DFT results

Crystal	Space group	System	Theory	Remark	Result
Li₃BaTa₄O₁₂	Im3̄	-	DFT-PBEsol	doubtful: the average over energy may be far from the value at the Fermi level itself, and can even change the other way	electronic DOS in a window of about ±0.4 eV centered on the Fermi energy 0.137 states/eV per atom
Au9AgIn2	P4/mmm	Pd substituting for Au (site 2 of 4), 1 in 18	MS-PBEl	-	electronic DOS in a window of about ±0.4 eV centered on the Fermi energy 0.316 states/eV per atom
YPt₂Ge	P6₃/mmc	-	HSEsol	-	electronic DOS in a window of about ±0.4 eV centered on the Fermi energy 0.278 states/eV per atom
Ag2IrCu21	P2/m	-	HISS	-	electronic DOS in a window of about ±0.4 eV centered on the Fermi energy 0.224 states/eV per atom
TiIrSi	P31m	-	DFT-PBEsol	doubtful: the average over energy may be far from the value at the Fermi level itself, and can even change the other way	electronic DOS in a window of about ±0.4 eV centered on the Fermi energy 0.659 states/eV per atom
hcp Al	-	substitutional Pt dopant (PtAl), site fraction 1/36	optB88-vdW	doubtful	electronic DOS in a window of about ±0.4 eV centered on the Fermi energy 0.375 states/eV per atom
CaRh₃O₄	Pm3̄n	neutral Ca-on-Rh antisite (CaRh), periodic cell with 32 atoms	revTPSS	-	electronic DOS in a window of about ±0.4 eV centered on the Fermi energy 0.765 states/eV per atom
Sn5Ge5Si2	Pm	-	DFT-r2SCAN	-	electronic DOS in a window of about ±0.4 eV centered on the Fermi energy 0.048 states/eV per atom
D019 Mg3Y	P63/mmc	neutral H interstitial, 24-atom cell	rSCAN	-	electronic DOS in a window of about ±0.4 eV centered on the Fermi energy 0.644 states/eV per atom
Cu₂GeS₃	Imm2	Na dopant on a Ge site (NaGe), site fraction 1/5	DFT-PBEsol	-	electronic DOS in a window of about ±0.4 eV centered on the Fermi energy 0.377 states/eV per atom
PtZn₂Al	P6₃/mmc	Ge dopant on an Al site (GeAl), site fraction 1/8	DFT-r2SCAN	-	electronic DOS in a window of about ±0.4 eV centered on the Fermi energy 0.195 states/eV per atom
fluorite-type PtIn₂	-	Pb dopant on an In site (PbIn), site fraction 1/16	DFT-HSE06	-	electronic DOS in a window of about ±0.4 eV centered on the Fermi energy 0.372 states/eV per atom
LaRh₂P₂	I4/mmm	-	DFT-PBEsol	-	electronic DOS in a window of about ±0.4 eV centered on the Fermi energy 0.390 states/eV per atom
Ca₂IrRhGe₄	Amm2	Al dopant on a Ge site (AlGe) (next to 1 Ge, 2 Ir and 1 Rh), site fraction 1/16	HSEsol	-	electronic DOS in a window of about ±0.4 eV centered on the Fermi energy 0.325 states/eV per atom
Pd3Se4	R-3m	-	DFT (LDA)	-	electronic DOS in a window of about ±0.4 eV centered on the Fermi energy 0.404 states/eV per atom
PdZrMoSe6	Cm	-	r2SCAN+SOC	-	electronic DOS in a window of about ±0.4 eV centered on the Fermi energy 0.262 states/eV per atom
Pd₂AgSe₄	I4₁/amd	Cu dopant on an Ag site (CuAg), site fraction 1/4	DFT-r2SCAN	-	electronic DOS in a window of about ±0.4 eV centered on the Fermi energy 0.480 states/eV per atom
Zr₃Ir₄	R3̄	-	OFR2	-	electronic DOS in a window of about ±0.4 eV centered on the Fermi energy 0.596 states/eV per atom
In₃SbTe₂	C2/m	P dopant on a Te site (PTe), site fraction 1/10	DFT-r2SCAN	-	electronic DOS in a window of about ±0.4 eV centered on the Fermi energy 0.265 states/eV per atom
Ru₂Rh₃Co₅	P3m1	Ni dopant on a Ru site (NiRu) (site 2 of 2), doped with 25% nickel	DFT-r2SCAN	-	electronic DOS in a window of about ±0.4 eV centered on the Fermi energy 0.986 states/eV per atom; spin polarisation in the vicinity of the Fermi level -25.57 %; total spin moment m_s of the cell 23.72 μ_B; largest single-site spin moment (m_max) 2.144 μ_B
Ba₂TiRuO₆	P4/mmm	N dopant on an O site (NO) (next to 2 Ru), site fraction 1/18	DFT-r2SCAN	-	electronic DOS in a window of about ±0.4 eV centered on the Fermi energy 0.268 states/eV per atom
CuGe₄	P3₁21	-	optPBE-vdW	-	electronic DOS in a window of about ±0.4 eV centered on the Fermi energy 0.413 states/eV per atom
Mg₄LaY	F4̄3m	Ag dopant on a Mg site (AgMg), site fraction 1/32	r2SCAN+SOC	-	electronic DOS in a window of about ±0.4 eV centered on the Fermi energy 0.913 states/eV per atom
ordered Hf₀.₂₅Zr₀.₇₅N	P4/mmm	P dopant on a N site (PN) (next to 6 Zr), site fraction 1/16	GAM	-	electronic DOS in a window of about ±0.4 eV centered on the Fermi energy 0.350 states/eV per atom